Computed values

Within DFT-PBEsol, Hf4Bi5Sb3 (Fmm2) is found to have a calculated energy gap of 0.00 eV.
monoclinic Rb2Li4Br5Cl (C2) was studied in DFT-PBEsol, where its CBM effective mass equals 0.36 m_0.
trigonal CsRb3Na2As2 (P3m1) was studied in DFT-PBEsol, where its formation energy from the elements equals -0.33 eV/atom.
Within DFT-PBEsol, the neutral v_{Fe} defect (3-fold site) in orthorhombic Fe6B2Si (Immm) (calculated in a cell of 36 atoms) is found to have an avg. 1NN radial relaxation around the defect (+ outward, − inward) of -0.042 angstrom and a largest displacement of a host atom of 0.136 angstrom.
Within DFT-PBEsol, a neutral Pd-on-Ga antisite in Pd4CuGaAs (P4/mmm) (28-atom cell, from the pure elements) is found to have a defect formation enthalpy ΔHf of 1.37 eV.
Within DFT-HSE06, the Cd_{Tl} defect in rhombohedral KTlI2 (R-3m) (sublattice concentration 1/7) is found to have an energy of substitution of 1.46 eV.
cubic Mn2ZnGa(110) surface (Fm-3m) (8.3 Å thick) was studied in PET-OMat-S (machine-learned potential), where its surface energy equals 1.30 J m⁻².
The (100) surface of PtTe5 (P2/m) (10.2 Å film) was studied in r2SCAN+SOC, where its WF equals 4.85 eV.
monoclinic Na2TiO3 (C2/c) was studied in DFT-HSE06, where its shortest interatomic contact equals 1.762 angstrom.
D1a WNi4(101) surface (6.0 Å thick) was studied in HISS (remark: doubtful: it includes the strain energy of another functional's geometry), where its surface energy equals 3.19 J m⁻².
hexagonal Mn6BGe2 (P-62m) was studied in MACE-MPA-0 (machine-learned potential), where its formation energy from the elements equals -0.19 eV/atom.
Within DFT-PBEsol, tetragonal FeZn2(001) surface (I41/amd) (5.4 Å thick) is found to have a mean nearest-neighbour (NN) spacing of 2.544 angstrom, a geometric slab thickness excluding atomic radii of 3.978 angstrom and a shortest interatomic contact of 2.497 angstrom.
Within BEEF-vdW, tetragonal Ba2Ag3Se2S2(100) surface (I4/mmm) (7.1 Å thick) (remark: doubtful) is found to have an electronic density of states near the Fermi level (within about 0.2 eV) of 0.275 states/eV per atom.
Within DFT-r2SCAN, the Y_{Ca} defect in tetragonal CaBiO2I (I4mm) (sublattice concentration 1/5) is found to have an a-axis length of 4.038 angstrom, a cell parameter along the c axis of 13.40 angstrom, a ⟨dNN⟩ (dopant site, 4-fold coordination) of 2.229 angstrom and a relative change in mean atomic volume of 1.360 %.
tetragonal MgNi4As2(001) surface (P42/mnm) (7.3 Å thick) was studied in DFT-r2SCAN, where its mean nearest-neighbour (NN) spacing equals 2.358 angstrom, its geometric slab thickness excluding atomic radii equals 5.918 angstrom and its shortest interatomic contact equals 2.282 angstrom.
orthorhombic Sc2Ga3AlN6(010) surface (Cmmm) (6.4 Å thick) was studied in r2SCAN+rVV10, where its ionization potential (IP) equals 3.89 eV.
Within OFR2, the neutral Si_{Mg} defect in cubic MgRh2Si (Fm-3m) (calculated in a cell of 32 atoms) is found to have an electronic density of states near the Fermi level (within about 0.4 eV) of 0.503 states/eV per atom.
Within SCAN+rVV10, tetragonal Sr4Sb2O (I4mm) is found to have a calculated lowest direct bandgap of 1.415 eV.
The Co_{Ta} defect in monoclinic Zn3Ta2O8 (C2/c) (sublattice concentration 1/4) was studied in DFT-r2SCAN, where its a-axis length equals 8.746 angstrom, its b-axis lattice constant equals 8.285 angstrom, its cell parameter along the c axis equals 9.372 angstrom, its ⟨dNN⟩ (dopant site, 6-fold coordination) equals 1.860 angstrom and its relative change in mean atomic volume equals -3.765 %.
Within r2SCAN+D3(BJ), GaAlSeS (P-3m1) is found to have a mh* (harmonic average over directions) of 0.498 m_0.
Within DFT-PBEsol, tetragonal SrTiNiAs2(100) surface (I-4m2) (7.9 Å thick) is found to have an electronic density of states near the Fermi level (within about 0.2 eV) of 0.711 states/eV per atom.
Within TASK, the neutral Xe_{i} defect in anti-Th3P4-type Yb4As3 (calculated in a cell of 28 atoms) is found to have an electronic density of states near the Fermi level (within about 0.4 eV) of 0.325 states/eV per atom.
monoclinic K2HgCl4(010) surface (C2/m) (8.3 Å thick) was studied in DFT-r2SCAN, where its electron affinity χ equals 3.17 eV.
cubic RuCoCuAl (F-43m) was studied in DFT-PBEsol, where its B0 equals 202 GPa.